Simulation summary

Formula & Space group & System & Method & Remark & Result \\
\hline
monoclinic GdAgW2O8 & C2/m, No. 12 & - & PBE+U & - & cell volume per atom 14 A^3/atom \\
Si2GeC & P63mc & +1.5% biaxial strain in the (0001) plane & GFN1-xTB (tight binding) & - & DOS(EF) 0.047 states/eV per atom; total energy per atom referenced to zero strain 4.995 meV per atom; mean in-plane stress (negative in compression) 3.138 GPa \\
monoclinic Li3Co2NiO6 & C2/m, No. 12 & +1.6% equibiaxial strain in (001), other strain components zero & PET-OMat-S (machine-learned potential) & - & total energy per atom referenced to zero strain 3.868 meV per atom; mean in-plane stress (negative in compression) 4.435 GPa \\
B1 LiH & - & -2% (001) biaxial strain & DFT-PBEsol & - & total energy per atom referenced to zero strain 2.611 meV per atom; mean in-plane stress (negative in compression) -2.232 GPa \\
trigonal W2MoTaN4 & P3m1, No. 156 & uniaxial strain ∥ [1-100]: -1.2% & SevenNet-l3i5 (machine-learned potential) & - & cell volume per atom 10 A^3/atom \\
tetragonal VTaO4 & P-4m2, No. 115 & - & AM05 & - & cell volume per atom 10 A^3/atom \\
elpasolite Cs2AgSbCl6 & - & sheared by +3.6% between the [110] and [001] axes & PET-OMAD-S (machine-learned potential) & - & total energy per atom referenced to zero strain 1.031 meV per atom; σ_shear 0.313 GPa \\
hexagonal WN & P-6m2, No. 187 & - & DFT-r2SCAN & - & calculated VBM–CBM gap 0.0 eV \\
hexagonal Co4InP & P-6m2, No. 187 & - & SevenNet-0 (machine-learned potential) & - & elastic stiffness constant C11 169.3 GPa; elastic stiffness constant C12 290.7 GPa; elastic stiffness constant C13 120.0 GPa; elastic stiffness constant C33 321.7 GPa; elastic stiffness constant C44 1.84 GPa \\
Pd2CoNiO4 & P2/m & - & DFT-PBEsol & - & DOS within ~0.2 eV of EF 0.532 states/eV per atom; spin polarisation near the Fermi level 47.70 %; maximum spin magnetic moment on a single atom 0.586 Bohr magnetons \\
trigonal InAl2P3 & P3m1, No. 156 & -1.2% (0001) biaxial strain & DFT-PBEsol & - & lowest optical-branch frequency at the BZ center (negative for an imaginary mode) 62.09 cm^-1; one-third of the trace of the high-frequency dielectric tensor 9.001 \\
TiTaSnS6 & P3m1 & at 4 GPa & DFT (LDA) & - & cell volume per atom 18 A^3/atom \\
rhombohedral TlBiSeTe & R3m, No. 160 & -2% (0001) biaxial strain & PBE0@PBE & doubtful: the step to a band edge, which was taken from another method's bands, may not hold here & calculated VBM–CBM gap 0.8 eV \\
Sc3RuIr2P3 & Amm2 & -2% biaxial strain in the (010) plane & DFT-PBEsol & - & DOS within ~0.2 eV of EF 0.518 states/eV per atom; total energy per atom referenced to zero strain 14.88 meV per atom; mean in-plane stress (negative in compression) -8.135 GPa \\
rhombohedral In2GaAlSb4 & R3m, No. 160 & - & DFT-PBEsol & - & Voigt–Reuss–Hill shear modulus 23.58 GPa; aggregate Young's modulus Y (VRH) 60.57 GPa; elastic stiffness constant C11 81.22 GPa; elastic stiffness constant C12 31.95 GPa; elastic stiffness constant C13 26.40 GPa; elastic stiffness constant C33 89.25 GPa \\
orthorhombic CdCoF4 & Cmmm, No. 65 & magnetic ordering: ferromagnetic & DFT-PBEsol & - & net spin moment 0.5 μ_B/atom \\